According to r2SCAN, Ba₂SrTeO₆ in R3̄ has an aa component of the lattice thermal conductivity tensor at 300 K (BTE with r2SCAN force constants) of 0.86 W/(m K), a component of the lattice thermal conductivity tensor along b at 300 K (DFT-r2SCAN, BTE) of 0.86 W/(m K), a lattice contribution to the c-axis thermal conductivity at 300 K from Boltzmann transport theory at the r2SCAN level of 0.89 W/(m K), a cutoff MFP giving half of the total lattice thermal conductivity at 300 K by the BTE with the r2SCAN meta-GGA of 1.4 nm, a direction-averaged phonon thermal conductivity of the isotopically pure crystal at 300 K from the Boltzmann transport equation with r2SCAN of 0.87 W/(m K) and a Γ_4ph/Γ_total of heat-carrying phonons at 300 K (r2SCAN, BTE) of 33.7 %.
At the r2SCAN level, hexagonal Ta₂N in P3̄1m shows a percentage of the positive CTE contribution offset by negative-Grüneisen modes at 300 K (r2SCAN) of 0.00 % and an αV/3 at 300 K (r2SCAN, full QHA) of 5.1 ×10⁻⁶ K⁻¹. In experiments on Ta2N (phase not stated), the linear thermal expansion coefficient is 5.2 10⁻⁶/K (300 to 1273 K).